| crystal | symmetry | functional | result |
|---|---|---|---|
| GaSrGe$_{3}$ | P2$_{1}$/m | r2SCAN | interband imaginary permittivity ε″ at 0.5 eV 3.9; interband imaginary permittivity ε″ at 0.75 eV 9.5; interband imaginary permittivity ε″ at 1 eV 11; interband imaginary permittivity ε″ at 1.25 eV 13; interband imaginary permittivity ε″ at 1.5 eV 17; interband imaginary permittivity ε″ at 2 eV 17 |
| HgBaSe$_{2}$ | Pmc2$_{1}$ | r2SCAN+rVV10 | average Bader volume of Ba 27.8 Å^3; average Bader volume of Hg 27.7 Å^3; average Bader volume of Se 34.3 Å^3 |
| LaNi2RuB | P4/mmm | r2SCAN | plasma frequency 3.24 eV; rms Fermi velocity ⟨v_F²⟩^(1/2) 4.63 ×10⁵ m/s; ρλ 25.0 ×10⁻¹⁶ Ω m²; lowest plasma frequency ω$_{p}$ 2.48 eV; maximum Drude plasma frequency 4.38 eV; ρλ product along the best axis 13.7 ×10⁻¹⁶ Ω m² |
| LaAu3Zn2 | Cmcm | r2SCAN | shear modulus G 15.4 GPa; E 43.5 GPa; Poisson's ratio ν 0.41; mass per unit volume 11.8 g cm⁻³; bulk modulus 83.2 GPa; elastic anisotropy index Aᵁ 2.3 |